formula & symmetry & case & theory & result \\
\hline
SnAg3Mg4 & No. 166 & (11-20) surface, 9.5 Å thin film & r2SCAN & surface energy 0.7 J/m2 \\
Gd2CuS2Te2O14 & P-1 & neutral O vacancy (site 7 of 7), 42-atom cell & r2SCAN & net spin moment of the cell 30 μB; largest spin moment on one atom 6.940 μB \\
NiCo2Hf3Si3 & No. 156 & (11-20) surface, 3.9 Å thin film & r2SCAN+rVV10 & surface energy 2.0 J/m2 \\
GeCr2VSe6 & No. 146 & - & PBEsol & volume 20 Å³/atom \\